Simulation summary

Q: What does RPBE ΔSCF on r2SCAN+rVV10 geometries give for a surface Ru atom (bonded to 6 Al and 4 Ru, and to N and Si of the adsorbate; 0.2 Å above the adsorbate-free surface's top heavy atom; one of 2 alike) beside intact adsorbed SiH2(NMe2)2 on clean RuAl(110) surface (adsorption density 1.00 nm⁻²) (remark: its lab check passed, but had no case like this; at best metastable, as a reacted form is lower)?
A: The Ru 3d5/2 binding energy shift relative to the substrate peak is 0.32 eV.